Simulation summary

When Fe2Al3 (C2/m, no. 12) is calculated with DFT (r2SCAN), the net magnetic moment is 0.00 μB/atom. When GeSeS (P4_2/nmc, no. 137) is calculated with r2SCAN+D4, the net magnetic moment is 0.00 μB/atom. We ran r2SCAN+D4 on PtGe2Se6 (C2/m, no. 12) and found that its net magnetic moment is 0.00 μB/atom. When NaLaYAl7C7 (P3m1) is calculated with DFT (r2SCAN), the net magnetic moment is 0.00 μB/atom. We ran DFT (r2SCAN) on ZnTi5Nb6O26 (P2/m, no. 10) and found that its net magnetic moment is 0.00 μB/atom. When ZrNi4Cu (F-43m, no. 216) is calculated with DFT (r2SCAN), the net magnetic moment is 0.00 μB/atom. We ran PBE0 on MgSO4 (Pnma, no. 62) and found that its net magnetic moment is 0.00 μB/atom. When InI (Cmcm, no. 63) is calculated with optB86b-vdW, the net magnetic moment is 0.00 μB/atom.